orthorhombic LaScO3 in Pnma
functional: Boltzmann equation in r2SCAN
Wigner coherence term as a fraction of the total lattice thermal conductivity at 300 K (r2SCAN, Boltzmann transport): 8.00 %
κ_L,max/κ_L,min at 300 K (r2SCAN, BTE): 1.17
lowest directional κ_L at 300 K (r2SCAN, phonon BTE): 4.71 W/mK
⟨Γ/ω⟩ (phonon BTE, r2SCAN, 300 K): 2.60 %
directionally averaged lattice contribution to the thermal conductivity at 300 K (DFT, r2SCAN): 5.15 W/mK

bismuth orthoborate (BiBO3) in P2_1/c
functional: Boltzmann equation in r2SCAN
Wigner coherence term as a fraction of the total lattice thermal conductivity at 300 K (r2SCAN, Boltzmann transport): 17.93 %
κ_L,max/κ_L,min at 300 K (r2SCAN, BTE): 1.48
lowest directional κ_L at 300 K (r2SCAN, phonon BTE): 1.65 W/mK
⟨Γ/ω⟩ (phonon BTE, r2SCAN, 300 K): 3.39 %
Tr(κ_L)/3 at 300 K from DFT (r2SCAN) and the Boltzmann transport equation: 2.06 W/mK

Ag3P11 in Cm
functional: Boltzmann equation in r2SCAN
Wigner coherence term as a fraction of the total lattice thermal conductivity at 300 K (r2SCAN, Boltzmann transport): 6.51 %
κ_ph anisotropy (most conductive over least conductive direction) at T = 300 K in r2SCAN: 1.34
lowest directional κ_L at 300 K (r2SCAN): 1.68 W/mK
mean phonon Γ/ω (r2SCAN, 300 K): 2.1 %
Tr(κ_L)/3 at 300 K from DFT (r2SCAN) and the Boltzmann transport equation: 1.98 W/mK

HfTiO4 in P21212
functional: Boltzmann equation in r2SCAN
Wigner coherence term as a fraction of the total lattice thermal conductivity at 300 K (r2SCAN, Boltzmann transport): 11.11 %
κ_L,max/κ_L,min at 300 K (r2SCAN, BTE): 1.86
lowest directional κ_L at 300 K (r2SCAN): 3.39 W/mK
⟨Γ/ω⟩ (phonon BTE, r2SCAN, 300 K): 3.35 %
Tr(κ_L)/3 at 300 K from DFT (r2SCAN) and the Boltzmann transport equation: 4.89 W/mK

SrCaCoN2 in C2/m
functional: Boltzmann equation in r2SCAN
Wigner coherence term as a fraction of the total lattice thermal conductivity at 300 K (r2SCAN, Boltzmann transport): 2.81 %
mean phonon Γ/ω (r2SCAN, 300 K): 2.1 %

Y2CTe in P63/mmc
functional: Boltzmann equation in r2SCAN
Wigner coherence term as a fraction of the total lattice thermal conductivity at 300 K (r2SCAN, Boltzmann transport): 3.36 %
⟨Γ/ω⟩ (phonon BTE, r2SCAN, 300 K): 2.38 %

RuAsTe in P2_1/c
functional: Boltzmann equation in r2SCAN
Wigner coherence term as a fraction of the total lattice thermal conductivity at 300 K (r2SCAN, Boltzmann transport): 0.46 %
κ_L,max/κ_L,min at 300 K (r2SCAN, BTE): 1.18
lowest directional κ_L at 300 K (r2SCAN, phonon BTE): 20.12 W/mK
⟨Γ/ω⟩ (phonon BTE, r2SCAN, 300 K): 0.20 %
directionally averaged lattice contribution to the thermal conductivity at 300 K (DFT, r2SCAN): 22.23 W/mK

β-NaFeO2-type lithium gallium diselenide
functional: Boltzmann equation in r2SCAN
Wigner coherence term as a fraction of the total lattice thermal conductivity at 300 K (r2SCAN, Boltzmann transport): 1.00 %
κ_L,max/κ_L,min at 300 K (r2SCAN, BTE): 1.19
lowest directional κ_L at 300 K (r2SCAN, phonon BTE): 7.11 W/mK
⟨Γ/ω⟩ (phonon BTE, r2SCAN, 300 K): 1.00 %
directionally averaged lattice contribution to the thermal conductivity at 300 K (DFT, r2SCAN): 7.7 W/mK

ordered Mg0.8Zn0.2O in C2/m
functional: Boltzmann equation in r2SCAN
Wigner coherence term as a fraction of the total lattice thermal conductivity at 300 K (r2SCAN, Boltzmann transport): 4.58 %
κ_L,max/κ_L,min at 300 K (r2SCAN, BTE): 1.86
lowest directional κ_L at 300 K (r2SCAN, phonon BTE): 11.38 W/mK
mean phonon Γ/ω (r2SCAN, 300 K): 1.4 %
Tr(κ_L)/3 at 300 K from DFT (r2SCAN) and the Boltzmann transport equation: 16.25 W/mK

LiTaO2 in P6_3/mmc
functional: Boltzmann equation in r2SCAN
Wigner coherence term as a fraction of the total lattice thermal conductivity at 300 K (r2SCAN, Boltzmann transport): 0.38 %
κ_L,max/κ_L,min at 300 K (r2SCAN, BTE): 4.50
lowest directional κ_L at 300 K (r2SCAN, phonon BTE): 8.01 W/mK
⟨Γ/ω⟩ (phonon BTE, r2SCAN, 300 K): 1.58 %
directionally averaged lattice contribution to the thermal conductivity at 300 K (DFT, r2SCAN): 26.68 W/mK

stannite-type CuZn2GaS4
functional: Boltzmann equation in r2SCAN+rVV10
Wigner coherence term as a fraction of the total lattice thermal conductivity at 300 K (r2SCAN, Boltzmann transport): 1.05 %
κ_L,max/κ_L,min at 300 K (r2SCAN, BTE): 1.06
lowest directional κ_L at 300 K (r2SCAN, phonon BTE): 17.24 W/mK
⟨Γ/ω⟩ (phonon BTE, r2SCAN, 300 K): 1.91 %
Tr(κ_L)/3 at 300 K from DFT (r2SCAN) and the Boltzmann transport equation: 17.59 W/mK

LiHo3Ge2O8F2 in C2/c
functional: Boltzmann equation in r2SCAN
Wigner coherence term as a fraction of the total lattice thermal conductivity at 300 K (r2SCAN, Boltzmann transport): 16.77 %
κ_L,max/κ_L,min at 300 K (r2SCAN, BTE): 1.11
lowest directional κ_L at 300 K (r2SCAN, phonon BTE): 2.59 W/mK
⟨Γ/ω⟩ (phonon BTE, r2SCAN, 300 K): 2.83 %
directionally averaged lattice contribution to the thermal conductivity at 300 K (DFT, r2SCAN): 2.72 W/mK

ordered Mg0.8Cd0.2S in R3m
functional: Boltzmann equation in r2SCAN+rVV10
Wigner coherence term as a fraction of the total lattice thermal conductivity at 300 K (r2SCAN, Boltzmann transport): 1.10 %
κ_L,max/κ_L,min at 300 K (r2SCAN, BTE): 3.83
lowest directional κ_L at 300 K (r2SCAN, phonon BTE): 4.55 W/mK
⟨Γ/ω⟩ (phonon BTE, r2SCAN, 300 K): 0.87 %
average κ_lat (r2SCAN+vdW, 300 K): 13.1 W/mK

Ga4GeSb2Se in I-42m
functional: Boltzmann equation in r2SCAN+rVV10
Wigner coherence term as a fraction of the total lattice thermal conductivity at 300 K (r2SCAN, Boltzmann transport): 1.18 %
κ_L,max/κ_L,min at 300 K (r2SCAN, BTE): 1.07
lowest directional κ_L at 300 K (r2SCAN, phonon BTE): 9.41 W/mK
r2SCAN+vdW average phonon linewidth-to-frequency ratio at 300 K: 0.9 %
Tr(κ_L)/3 at 300 K from DFT (r2SCAN) and the Boltzmann transport equation: 9.86 W/mK

Na2VO3 in Pnma
functional: Boltzmann equation in r2SCAN
Wigner coherence term as a fraction of the total lattice thermal conductivity at 300 K (r2SCAN, Boltzmann transport): 18.66 %
mean phonon Γ/ω (r2SCAN, 300 K): 3.8 %

Rb2SeS2 in Cmc2_1
functional: Boltzmann equation in r2SCAN+rVV10
Wigner coherence term as a fraction of the total lattice thermal conductivity at 300 K (r2SCAN, Boltzmann transport): 13.09 %
κ_L,max/κ_L,min at 300 K (r2SCAN, BTE): 1.13
lowest directional κ_L at 300 K (r2SCAN, phonon BTE): 0.80 W/mK
⟨Γ/ω⟩ (phonon BTE, r2SCAN, 300 K): 4.91 %
Tr(κ_L)/3 at 300 K from DFT (r2SCAN) and the Boltzmann transport equation: 0.84 W/mK

NaDyO2 in C2/c
functional: Boltzmann equation in r2SCAN
Wigner coherence term as a fraction of the total lattice thermal conductivity at 300 K (r2SCAN, Boltzmann transport): 8.00 %
κ_L,max/κ_L,min at 300 K (r2SCAN, BTE): 1.44
lowest directional κ_L at 300 K (r2SCAN, phonon BTE): 4.11 W/mK
mean phonon Γ/ω (r2SCAN, 300 K): 2.3 %
Tr(κ_L)/3 at 300 K from DFT (r2SCAN) and the Boltzmann transport equation: 4.89 W/mK

Sr3Sn2O7 in Cmc21
functional: Boltzmann equation in r2SCAN
Wigner coherence term as a fraction of the total lattice thermal conductivity at 300 K (r2SCAN, Boltzmann transport): 23.32 %
κ_L,max/κ_L,min at 300 K (r2SCAN, BTE): 1.36
lowest directional κ_L at 300 K (r2SCAN, phonon BTE): 2.05 W/mK
⟨Γ/ω⟩ (phonon BTE, r2SCAN, 300 K): 3.78 %
directionally averaged lattice contribution to the thermal conductivity at 300 K (DFT, r2SCAN): 2.45 W/mK

RbInTe2 in I4/mcm
functional: Boltzmann equation in r2SCAN+rVV10
Wigner coherence term as a fraction of the total lattice thermal conductivity at 300 K (r2SCAN, Boltzmann transport): 4.62 %
κ_L,max/κ_L,min at 300 K (r2SCAN, BTE): 2.35
lowest directional κ_L at 300 K (r2SCAN, phonon BTE): 1.01 W/mK
⟨Γ/ω⟩ (phonon BTE, r2SCAN, 300 K): 2.07 %
average κ_lat (r2SCAN+vdW, 300 K): 1.46 W/mK

LiAlSe2 in Pna21
functional: Boltzmann equation in r2SCAN
Wigner coherence term as a fraction of the total lattice thermal conductivity at 300 K (r2SCAN, Boltzmann transport): 1.00 %
κ_L,max/κ_L,min at 300 K (r2SCAN, BTE): 1.15
lowest directional κ_L at 300 K (r2SCAN, phonon BTE): 8.56 W/mK
⟨Γ/ω⟩ (phonon BTE, r2SCAN, 300 K): 1.20 %
directionally averaged lattice contribution to the thermal conductivity at 300 K (DFT, r2SCAN): 9.15 W/mK

Bi4Te3Se3 in R3m
functional: Boltzmann equation in r2SCAN+rVV10
Wigner coherence term as a fraction of the total lattice thermal conductivity at 300 K (r2SCAN, Boltzmann transport): 10.00 %
⟨Γ/ω⟩ (phonon BTE, r2SCAN, 300 K): 3.40 %
Tr(κ_L)/3 at 300 K from DFT (r2SCAN) and the Boltzmann transport equation: 1.58 W/mK

LaAgOSe in P4/nmm
functional: Boltzmann equation in r2SCAN
Wigner coherence term as a fraction of the total lattice thermal conductivity at 300 K (r2SCAN, Boltzmann transport): 8.98 %
κ_L,max/κ_L,min at 300 K (r2SCAN, BTE): 4.31
lowest directional κ_L at 300 K (r2SCAN, phonon BTE): 0.54 W/mK
⟨Γ/ω⟩ (phonon BTE, r2SCAN, 300 K): 7.17 %
Tr(κ_L)/3 at 300 K from DFT (r2SCAN) and the Boltzmann transport equation: 1.73 W/mK

SrYScTe4 in P2/m
functional: Boltzmann equation in r2SCAN
Wigner coherence term as a fraction of the total lattice thermal conductivity at 300 K (r2SCAN, Boltzmann transport): 3.88 %
κ_L,max/κ_L,min at 300 K (r2SCAN, BTE): 1.95
lowest directional κ_L at 300 K (r2SCAN, phonon BTE): 1.70 W/mK
⟨Γ/ω⟩ (phonon BTE, r2SCAN, 300 K): 1.73 %
directionally averaged lattice contribution to the thermal conductivity at 300 K (DFT, r2SCAN): 2.72 W/mK

ZnAl2GeN4 in I-42m
functional: Boltzmann equation in r2SCAN
Wigner coherence term as a fraction of the total lattice thermal conductivity at 300 K (r2SCAN, Boltzmann transport): 0.00 %
κ_L,max/κ_L,min at 300 K (r2SCAN, BTE): 1.11
lowest directional κ_L at 300 K (r2SCAN): 74.0 W/mK
⟨Γ/ω⟩ (phonon BTE, r2SCAN, 300 K): 0.40 %
Tr(κ_L)/3 at 300 K from DFT (r2SCAN) and the Boltzmann transport equation: 79.11 W/mK

Ho6WO12 in R-3
functional: Boltzmann equation in r2SCAN
Wigner coherence term as a fraction of the total lattice thermal conductivity at 300 K (r2SCAN, Boltzmann transport): 10.68 %
κ_ph anisotropy (most conductive over least conductive direction) at T = 300 K in r2SCAN: 1.32
lowest directional κ_L at 300 K (r2SCAN): 3.85 W/mK
mean phonon Γ/ω (r2SCAN, 300 K): 2.4 %
Tr(κ_L)/3 at 300 K from DFT (r2SCAN) and the Boltzmann transport equation: 4.26 W/mK

Mn2ScO6 in P-31m
functional: Boltzmann equation in r2SCAN
Wigner coherence term as a fraction of the total lattice thermal conductivity at 300 K (r2SCAN, Boltzmann transport): 3.59 %
⟨Γ/ω⟩ (phonon BTE, r2SCAN, 300 K): 1.47 %

Ag2CdGeTe4 in I-4
functional: Boltzmann equation in r2SCAN+rVV10
Wigner coherence term as a fraction of the total lattice thermal conductivity at 300 K (r2SCAN, Boltzmann transport): 11.76 %
κ_L,max/κ_L,min at 300 K (r2SCAN, BTE): 1.07
lowest directional κ_L at 300 K (r2SCAN, phonon BTE): 0.80 W/mK
⟨Γ/ω⟩ (phonon BTE, r2SCAN, 300 K): 5.38 %
Tr(κ_L)/3 at 300 K from DFT (r2SCAN) and the Boltzmann transport equation: 0.83 W/mK

Zn2GeSe4 in I-42m
functional: Boltzmann equation in r2SCAN+rVV10
Wigner coherence term as a fraction of the total lattice thermal conductivity at 300 K (r2SCAN, Boltzmann transport): 1.08 %
κ_L,max/κ_L,min at 300 K (r2SCAN, BTE): 1.61
lowest directional κ_L at 300 K (r2SCAN, phonon BTE): 5.74 W/mK
⟨Γ/ω⟩ (phonon BTE, r2SCAN, 300 K): 0.94 %
average κ_lat (r2SCAN+vdW, 300 K): 6.9 W/mK

CdZn2Te3 in Cc
functional: Boltzmann equation in r2SCAN+rVV10
Wigner coherence term as a fraction of the total lattice thermal conductivity at 300 K (r2SCAN, Boltzmann transport): 2.07 %
κ_L,max/κ_L,min at 300 K (r2SCAN, BTE): 1.11
lowest directional κ_L at 300 K (r2SCAN, phonon BTE): 5.49 W/mK
⟨Γ/ω⟩ (phonon BTE, r2SCAN, 300 K): 1.25 %
Tr(κ_L)/3 at 300 K from DFT (r2SCAN) and the Boltzmann transport equation: 5.78 W/mK

LaPdSbO6 in P312
functional: Boltzmann equation in r2SCAN
Wigner coherence term as a fraction of the total lattice thermal conductivity at 300 K (r2SCAN, Boltzmann transport): 1.60 %
κ_ph anisotropy (most conductive over least conductive direction) at T = 300 K in r2SCAN: 1.45
lowest directional κ_L at 300 K (r2SCAN): 7.03 W/mK
mean phonon Γ/ω (r2SCAN, 300 K): 0.9 %
Tr(κ_L)/3 at 300 K from DFT (r2SCAN) and the Boltzmann transport equation: 9.13 W/mK

SrWN3 in P1
functional: Boltzmann equation in r2SCAN
Wigner coherence term as a fraction of the total lattice thermal conductivity at 300 K (r2SCAN, Boltzmann transport): 2.17 %
κ_L,max/κ_L,min at 300 K (r2SCAN, BTE): 2.18
lowest directional κ_L at 300 K (r2SCAN, phonon BTE): 4.44 W/mK
⟨Γ/ω⟩ (phonon BTE, r2SCAN, 300 K): 1.39 %
Tr(κ_L)/3 at 300 K from DFT (r2SCAN) and the Boltzmann transport equation: 6.93 W/mK
mean phonon thermal conductivity κ_ph at 300 K and 20 nm grain size calculated with the r2SCAN functional: 2.92 W/mK

Zn3BeTe4 in P-43m
functional: Boltzmann equation in r2SCAN+rVV10
Wigner coherence term as a fraction of the total lattice thermal conductivity at 300 K (r2SCAN, Boltzmann transport): 0.91 %
κ_L,max/κ_L,min at 300 K (r2SCAN, BTE): 1.00
lowest directional κ_L at 300 K (r2SCAN, phonon BTE): 16.46 W/mK
⟨Γ/ω⟩ (phonon BTE, r2SCAN, 300 K): 0.67 %
Tr(κ_L)/3 at 300 K from DFT (r2SCAN) and the Boltzmann transport equation: 16.46 W/mK